First-principles data

At the TASK level, interstitial O near the interface of amorphous SiO2 on amorphous InGaZnO4 (model 2) (1.1 Å into the amorphous InGaZnO4 from interface 2, bonded to 2 In + 1 Zn at charge +2, bonded to 2 In + 1 Zn at charge -2) (remark: one site in one model; a metastable level in HSE06; the glass itself may hold the carrier; not converged with the cell's size; the same calculation in HSE06 missed its lab check) shows a thermodynamic transition level ε(-1/-2) relative to the valence band maximum of amorphous InGaZnO4 of 0.29 eV.

At the HISS level, oxygen vacancy with incorporated nitrogen near the interface between amorphous Al2O3 and the amorphous InGaZnO4 beneath it (1.2 Å into the amorphous Al2O3 from interface 1) (remark: one site in one model; the glass itself may hold the carrier; the same calculation in HSE06 missed its lab check) shows a thermodynamic transition level ε(0/-1) relative to the valence band maximum of amorphous InGaZnO4 of 2.92 eV.